Q: What does HSE06 on a learned potential's paths give for O migration by the vacancy mechanism in Ba3SrTi4O12 [I4mm] (charge: -2, path: the easiest)?
A: The barrier height for migration is 0.67 eV.

Q: What does HSE06 give for Ge migration by the interstitial mechanism in SnO [P4/nmm] (tetragonal, charge 0)?
A: The ΔE_m for migration in the (0 0 1) plane is 0.68 eV.